{"formula": "atomic O adsorbed as a layer on the Sc-terminated (010) face of ScSi", "case": "axes c < a < b, 5.2 O atoms/nm²", "xc": "BEEF-vdW on rescaled rev-vdW-DF2 geometries", "remark": "the same calculation in rev-vdW-DF2 missed its lab check on pure metals", "mean adsorption energy per O atom (O taken from gaseous H2O minus H2, negative if exothermic) [eV]": -1.58}
{"formula": "Pd(111) surface bearing a layer of atomic O", "case": "θ_O = 10.1 atoms/nm²", "xc": "RPBE on rescaled rev-vdW-DF2 geometries", "remark": "the same calculation in rev-vdW-DF2 missed its lab check on pure metals", "mean adsorption energy per O atom (O taken from gaseous H2O minus H2, negative if exothermic) [eV]": 1.88}